rhombohedral Ga<sub>7</sub>P<sub>3</sub>N<sub>2</sub>Sb<sub>2</sub> in R3m was studied in r2SCAN meta-GGA, where its volume equals 19.8 Å³/atom.